DFT results

elemental silicon (Si) (Fd-3m, No. 227), B substituting for Si at an undissociated screw dislocation, Burgers vector 1/2⟨110⟩, line along ⟨110⟩, core structure: glide set, reconstructed with a double period, one defect per 15.4 Å of line by HSE06 on r²SCAN geometries (remark: the same calculation in r2SCAN missed its lab check) → binding energy to the dislocation in charge state -1 (positive = attractive) 0.07 eV
gallium monoarsenide (GaAs) (F-43m, No. 216), As-on-Ga substitution in the As core of the 30° partial dislocation (Shockley type), Burgers vector 1/6⟨112⟩, line along ⟨110⟩, glide plane (111), core structure: glide set, with its core atoms paired along the line, one defect per 16.0 Å of line by HSE06 on r²SCAN geometries (remark: the same calculation in r2SCAN missed its lab check in Si) → defect–dislocation binding energy at EF = EV + 0.12 eV, positive for attraction 0.02 eV, defect–dislocation binding energy at EF = EV + 0.93 eV, positive for attraction 1.23 eV
W (Im-3m), interstitial O at the 1/2⟨111⟩ screw dislocation, Burgers vector 1/2⟨111⟩, line along ⟨111⟩, one defect per 8.2 Å of line by RPBE on PBEsol geometries (remark: the same calculation in r2SCAN missed its lab check) → defect–dislocation binding energy, positive for attraction 1.64 eV
carborundum (SiC) (P6_3mc, No. 186), substitutional As on the Si site at the C core of the basal 30° Shockley partial dislocation, 4H polytype, Burgers vector 1/3⟨1-100⟩, line along ⟨11-20⟩, glide plane (0001), core structure: glide set, with its core atoms paired along the line, one defect per 12.3 Å of line by HSE06 on r²SCAN geometries (remark: the same calculation in r2SCAN missed its lab check in Si) → defect–dislocation binding energy at EF = EV + 0.46 eV, positive for attraction 0.23 eV, defect–dislocation binding energy at EF = EV + 2.39 eV, positive for attraction 1.22 eV
molybdenum (Mo) (Im-3m, No. 229), Ar_Mo at the 1/2⟨111⟩ screw dislocation, 1/2⟨111⟩ dislocation, line along ⟨111⟩, one defect every 8.1 Å along the dislocation by RPBE on PBEsol geometries (remark: the same calculation in r2SCAN missed its lab check in other metals) → defect–dislocation binding energy, positive for attraction 1.37 eV
iridium (Ir) (Fm-3m, No. 225), Ir-site Ga impurity at the 60° dislocation (b = 1/2⟨110⟩), 1/2⟨110⟩(111) slip system, dislocation line along ⟨110⟩, one defect every 8.1 Å along the dislocation by PBEsol (remark: the same calculation in r2SCAN missed its lab check in other metals) → defect–dislocation binding energy, positive for attraction 0.59 eV
cobalt metal (Co) (P6_3/mmc, No. 194), In_Co at a basal <a>-type edge dislocation, Burgers vector b = 1/3⟨11-20⟩, dislocation line ∥ ⟨1-100⟩, glide plane (0001), defect spacing along the line 8.7 Å by RPBE (remark: the same calculation in r2SCAN missed its lab check in other metals) → defect–dislocation binding energy, positive for attraction 0.70 eV
elemental rhodium (Rh) (Fm-3m, No. 225), interstitial S at the 60° dislocation with Burgers vector b = 1/2⟨110⟩, 1/2⟨110⟩(111) slip system, dislocation line along ⟨110⟩, one defect every 8.0 Å along the dislocation by r²SCAN on PBEsol geometries (remark: this method missed its lab check in other metals) → defect–dislocation binding energy, positive for attraction 2.03 eV
gallium mononitride (GaN) (P6_3mc, No. 186), P_N at an a-type edge threading dislocation, Burgers vector 1/3⟨11-20⟩, line along [0001], glide plane (1-100), core structure: 5/7 ring, one defect per 10.4 Å of line by dielectric-dependent r²SCAN hybrid on r²SCAN geometries (remark: the same calculation in r2SCAN missed its lab check in Si) → binding energy of the defect to the dislocation, positive for attraction, Fermi level 51% of the way from VBM to CBM, charge state +1 at the core vs 0 in the bulk 2.97 eV
germanium (Ge) (Fd-3m, No. 227), Ge vacancy at the 30° Shockley partial dislocation, Burgers vector 1/6⟨112⟩, line along ⟨110⟩, glide plane (111), core structure: glide set, with its core atoms paired along the line, one defect per 16.1 Å of line by r²SCAN (remark: this method missed its lab check in Si) → defect–dislocation binding energy at EF = EV + 0.09 eV, positive for attraction 1.24 eV, defect–dislocation binding energy at EF = EV + 0.23 eV, positive for attraction 1.19 eV
Ru (P63/mmc), In on Ru's site at the prismatic ⟨a⟩ edge dislocation, Burgers vector 1/3⟨11-20⟩, line along [0001], glide plane (1-100), one defect per 8.5 Å of line by RPBE on PBEsol geometries (remark: the same calculation in r2SCAN missed its lab check in other metals) → defect–dislocation binding energy, positive for attraction 2.00 eV